Simulation summary

1. indium gallium oxide (amorphous, 1 In per 1 Ga), Ga atom (bonded to 4 O; 3.07 Å from the defect) at an O vacancy (charge +2; the missing O was bonded to 2 In and 1 Ga; nearest metals In at 2.2 Å, In at 2.4 Å, Ga at 2.8 Å, Ga at 3.1 Å and Ga at 3.4 Å): HSE06 on r²SCAN geometries (remark: such values missed their lab check; a learned potential made the glass; includes a lasting rearrangement of the glass) ⁷¹Ga C_Q 17.9 MHz
2. non-crystalline In–Ga–Zn oxide with [In]:[Ga]:[Zn] = 4:2:3, Ga atom (bonded to 4 O; 3.76 Å from the defect) at an O vacancy holding two H (charge 0; as two H on metals; the missing O was bonded to 2 In and 2 Ga; nearest metals Ga at 1.7 Å, Ga at 2.2 Å, In at 2.4 Å, In at 2.4 Å and Zn at 3.6 Å): HSE06 on r²SCAN geometries (remark: such values missed their lab check; a learned potential made the glass) ⁷¹Ga C_Q -6.5 MHz
3. amorphous InGaZnO4 of low density (5.53 g/cm³), Ga atom (bonded to 4 O at 1.82 to 1.91 Å), defect-free, quenched sample 4: r²SCAN (remark: such values missed their lab check; a learned potential made the glass) ⁷¹Ga C_Q -18.4 MHz, electric field gradient asymmetry parameter 0.81
4. amorphous In-Ga-Zn oxide (In:Ga:Zn = 1:4:1), Ga atom (bonded to 5 O; 3.43 Å from the defect) at an O vacancy holding two H (charge +2; as one H on metal and a hydroxyl; the missing O was bonded to 1 In and 2 Ga; nearest metals Ga at 1.6 Å, Ga at 2.0 Å, In at 2.6 Å, Ga at 3.2 Å and Ga at 3.3 Å): HSE06 on r²SCAN geometries (remark: such values missed their lab check; a learned potential made the glass; the sign means little, as η is near 1) ⁷¹Ga C_Q -16.3 MHz
5. non-crystalline In–Ga–Zn oxide with [In]:[Ga]:[Zn] = 1:2:1, Ga atom (bonded to 4 O; 2.83 Å from the defect) at interstitial H (charge -1; as a hydroxyl; nearest metals Ga at 2.5 Å, Ga at 2.6 Å, Zn at 2.6 Å, In at 2.8 Å and Ga at 2.8 Å): LAK on r²SCAN geometries (remark: such values missed their lab check; a learned potential made the glass; it may ionize in a larger cell; metals trap two of the electrons, and in HSE06 such forms are almost never as stable as charge +1) ⁷¹Ga C_Q 22.3 MHz
6. non-crystalline In–Ga–Zn oxide with [In]:[Ga]:[Zn] = 2:2:1, Ga atom (bonded to 4 O; 3.87 Å from the defect) at interstitial H (charge -1; as H on metal; nearest metals In at 1.7 Å, In at 3.1 Å, In at 3.2 Å, Ga at 3.4 Å and Ga at 3.5 Å): LAK on r²SCAN geometries (remark: such values missed their lab check; a learned potential made the glass; usually not the lowest form at this charge; includes a lasting rearrangement of the glass) ⁷¹Ga C_Q -12.6 MHz
7. non-crystalline In–Ga–Zn oxide with [In]:[Ga]:[Zn] = 2:3:1, Ga atom (bonded to 4 O; 2.61 Å from the defect) at interstitial H (charge +1; as a hydroxyl; nearest metals Ga at 2.4 Å, In at 2.4 Å, Zn at 2.5 Å, Ga at 2.6 Å and Ga at 2.9 Å): HSE06 on r²SCAN geometries (remark: such values missed their lab check; a learned potential made the glass; the sign means little, as η is near 1) ⁷¹Ga C_Q 14.9 MHz
8. non-crystalline In–Ga–Zn oxide with [In]:[Ga]:[Zn] = 3:2:1, Ga atom (bonded to 5 O; 3.93 Å from the defect) at an O vacancy (charge +2; the missing O was bonded to 4 In; nearest metals In at 2.4 Å, In at 2.6 Å, In at 2.6 Å, In at 2.7 Å and Ga at 3.8 Å): HSE06 on r²SCAN geometries (remark: such values missed their lab check; a learned potential made the glass) ⁷¹Ga C_Q -6.6 MHz
9. non-crystalline In–Ga–Zn oxide with [In]:[Ga]:[Zn] = 3:1:2, Ga atom (bonded to 4 O; 3.68 Å from the defect) at an O vacancy holding one H (charge -1; as H on metal; the missing O was bonded to 2 In and 1 Ga; nearest metals Ga at 1.8 Å, In at 2.2 Å, In at 2.4 Å, Ga at 3.4 Å and Zn at 3.5 Å): LAK on r²SCAN geometries (remark: such values missed their lab check; a learned potential made the glass; it may ionize in a larger cell; metals trap two of the electrons, and in HSE06 such forms are almost never as stable as charge +1) ⁷¹Ga C_Q -14.1 MHz
10. amorphous In-Ga-Zn oxide (In:Ga:Zn = 1:3:2), Ga atom (neighbours O at 1.84, 1.85 and 1.88 Å; H at 1.54 Å; nearest metal Ga at 3.02 Å; 1.54 Å from the defect) at interstitial H (charge -1; as H on metal; nearest metals Ga at 1.5 Å, Zn at 2.5 Å, In at 2.5 Å, Ga at 3.0 Å and Zn at 3.4 Å): LAK on r²SCAN geometries (remark: such values missed their lab check; a learned potential made the glass; usually not the lowest form at this charge) ⁷¹Ga C_Q -22.9 MHz, electric field gradient asymmetry parameter 0.54
11. non-crystalline In–Ga–Zn oxide with [In]:[Ga]:[Zn] = 2:1:1, Ga atom (neighbours O at 1.83, 1.87 and 1.95 Å; H at 1.53 Å; nearest metal Zn at 2.78 Å; 1.53 Å from the defect) at an O vacancy holding one H (charge -1; as H on metal; the missing O was bonded to 1 Ga and 2 Zn; nearest metals Zn at 1.6 Å, Ga at 1.6 Å, Zn at 2.2 Å, Zn at 2.6 Å and In at 3.3 Å): HSE06 on r²SCAN geometries (remark: such values missed their lab check; a learned potential made the glass; the structure isn't a minimum in HSE06; it may ionize in a larger cell; metals trap two of the electrons, and in HSE06 such forms are almost never as stable as charge +1; the sign means little, as η is near 1) ⁷¹Ga C_Q 28.9 MHz, electric field gradient asymmetry parameter 0.96
12. amorphous In-Ga-Zn oxide (In:Ga:Zn = 4:1:1), Ga atom (bonded to 4 O; 3.82 Å from the defect) at an O vacancy (charge +2; the missing O was bonded to 3 In and 1 Ga; nearest metals In at 2.2 Å, In at 2.3 Å, In at 2.4 Å, Ga at 2.4 Å and In at 3.1 Å): r²SCAN (remark: such values missed their lab check; a learned potential made the glass; the sign means little, as η is near 1) ⁷¹Ga C_Q -21.5 MHz, electric field gradient asymmetry parameter 0.96
13. a-Ga2O3, Ga atom (bonded to 4 O; 3.82 Å from the defect) at interstitial H (charge -1; as a hydroxyl; nearest metals Ga at 2.4 Å, Ga at 2.4 Å, Ga at 2.8 Å, Ga at 3.0 Å and Ga at 3.3 Å): LAK on r²SCAN geometries (remark: such values missed their lab check; a learned potential made the glass; metals trap two of the electrons, and in HSE06 such forms are almost never as stable as charge +1; includes a lasting rearrangement of the glass) ⁷¹Ga C_Q -21.0 MHz
14. gallium zinc oxide (amorphous, 5 Ga per 1 Zn), Ga atom (bonded to 4 O; 3.32 Å from the defect) at an O vacancy holding one H (charge -1; as H on metal; the missing O was bonded to 3 Ga; nearest metals Ga at 1.5 Å, Ga at 1.7 Å, Ga at 1.9 Å, Ga at 3.3 Å and Ga at 3.5 Å): HSE06 on r²SCAN geometries (remark: such values missed their lab check; a learned potential made the glass; metals trap two of the electrons, and in HSE06 such forms are almost never as stable as charge +1) ⁷¹Ga C_Q 24.4 MHz
15. indium gallium oxide (amorphous, 2 In per 1 Ga), Ga atom (with a share of the trapped electrons; neighbours O at 1.86, 1.89 and 1.90 Å; nearest metal In at 2.64 Å; 2.92 Å from the defect) at an O vacancy holding one H (charge -1; as H on metal; the missing O was bonded to 2 In and 1 Ga; nearest metals In at 1.8 Å, In at 2.2 Å, Ga at 2.9 Å, Ga at 3.2 Å and Ga at 3.2 Å): LAK on r²SCAN geometries (remark: such values missed their lab check; a learned potential made the glass; it may ionize in a larger cell; metals trap two of the electrons, and in HSE06 such forms are almost never as stable as charge +1) ⁷¹Ga C_Q -9.9 MHz, electric field gradient asymmetry parameter 0.48
16. gallium zinc oxide (amorphous, 1 Ga per 1 Zn), Ga atom (bonded to 5 O; 3.79 Å from the defect) at an O vacancy holding one H (charge -1; as H on metal; the missing O was bonded to 2 Ga and 2 Zn; nearest metals Ga at 1.3 Å, Zn at 1.8 Å, Zn at 2.1 Å, Zn at 3.2 Å and Zn at 3.4 Å): LAK on r²SCAN geometries (remark: such values missed their lab check; a learned potential made the glass; metals trap two of the electrons, and in HSE06 such forms are almost never as stable as charge +1) ⁷¹Ga C_Q 21.2 MHz
17. gallium zinc oxide (amorphous, 2 Ga per 1 Zn), Ga atom (bonded to 5 O; to 4 O without the defect; 3.67 Å from the defect) at an O vacancy (charge +2; the missing O was bonded to 3 Ga; nearest metals Ga at 2.2 Å, Ga at 2.2 Å, Ga at 2.8 Å, Ga at 3.3 Å and Zn at 3.4 Å): LAK on r²SCAN geometries (remark: such values missed their lab check; a learned potential made the glass; includes a lasting rearrangement of the glass; the sign means little, as η is near 1) ⁷¹Ga C_Q -20.3 MHz
18. indium gallium oxide (amorphous, 1 In per 2 Ga), Ga atom (bonded to 4 O; 3.03 Å from the defect) at an O vacancy holding one H (charge +1; as H on metal; the missing O was bonded to 4 Ga; nearest metals Ga at 1.8 Å, Ga at 2.0 Å, Ga at 2.2 Å, Ga at 2.2 Å and Ga at 3.3 Å): LAK on r²SCAN geometries (remark: such values missed their lab check; a learned potential made the glass) ⁷¹Ga C_Q 9.6 MHz
19. amorphous In-Ga-Zn oxide (In:Ga:Zn = 1:3:6), Ga atom (bonded to 4 O; 3.63 Å from the defect) at an O vacancy holding two H (charge +2; as one H on metal and a hydroxyl; the missing O was bonded to 1 Ga and 3 Zn; nearest metals Ga at 1.8 Å, Zn at 2.1 Å, Zn at 2.3 Å, Zn at 2.8 Å and Zn at 3.3 Å): LAK on r²SCAN geometries (remark: such values missed their lab check; a learned potential made the glass; the structure isn't a minimum in HSE06) ⁷¹Ga C_Q 16.7 MHz
20. non-crystalline In–Ga–Zn oxide with [In]:[Ga]:[Zn] = 1:1:4, Ga atom (bonded to 4 O; 2.41 Å from the defect) at interstitial H (charge +1; as a hydroxyl; nearest metals Zn at 2.3 Å, Ga at 2.4 Å, Ga at 2.7 Å, Zn at 2.8 Å and Zn at 3.2 Å): r²SCAN (remark: such values missed their lab check; a learned potential made the glass; includes a lasting rearrangement of the glass) ⁷¹Ga C_Q 10.5 MHz, electric field gradient asymmetry parameter 0.52
21. non-crystalline In–Ga–Zn oxide with [In]:[Ga]:[Zn] = 1:1:2, Ga atom (neighbours O at 1.89, 1.94, 1.94, 1.95 and 2.13 Å; nearest metal Zn at 2.80 Å; 1.7 Å from the defect) at an O vacancy (charge +2; the missing O was bonded to 2 Ga and 1 Zn; nearest metals Ga at 1.7 Å, Zn at 1.9 Å, Ga at 1.9 Å, Zn at 3.3 Å and In at 3.3 Å): HSE06 on r²SCAN geometries (remark: such values missed their lab check; a learned potential made the glass; the structure isn't a minimum in HSE06; includes a lasting rearrangement of the glass) ⁷¹Ga C_Q 25.5 MHz, electric field gradient asymmetry parameter 0.38
22. indium gallium oxide (amorphous, 3 In per 1 Ga), Ga atom (bonded to 4 O; 3.76 Å from the defect) (the higher in coupling of 2 such) at interstitial H (charge -1; as H on metal; nearest metals In at 1.9 Å, In at 2.0 Å, In at 3.2 Å, In at 3.4 Å and In at 3.5 Å): r²SCAN (remark: such values missed their lab check; a learned potential made the glass; usually not the lowest form at this charge) ⁷¹Ga C_Q 15.3 MHz, electric field gradient asymmetry parameter 0.40